Calculated properties

When a solid solution of bismuth in copper at a temperature of 600 K is calculated with DFT-r2SCAN, the intergranular segregation free energy is -1.04 eV, the ΔE_seg (deepest site) is -1.52 eV and the solute misfit volume is 16.3 Å3. When Pb in Cu at 400 K is calculated with DFT-r2SCAN, the intergranular segregation free energy is -0.914 eV, the ΔE_seg (deepest site) is -1.33 eV and the solute misfit volume is 14.3 Å3.